DFT results

Ca₄TiSiO₈ (space group #65) | PBEsol+U (remark: doubtful: the cell and its end members may not have kept one structure) | mixing enthalpy with respect to I4/mmm Ca₂SiO₄ and I4/mmm Ca₂TiO₄: -17.38 meV atom⁻¹